PET-OMAD-S (machine-learned potential) predicts that WC-type NbN in P-6m2 (on the lattice of WN) has a stiffness matrix element C44 of 220.7 GPa.
PBE predicts that Al3CuNi in No. 156 has a lattice parameter a of 4.104 Å, a unit-cell edge length c of 4.932 Å, a mass per unit volume of 4.690 g/cc and an avg. NN distance rNN of 2.446 Å.